Computed values

Within GGA-PBEsol, Rb2TaNbO6 in Fm-3m is found to have a bulk modulus B of 194 GPa.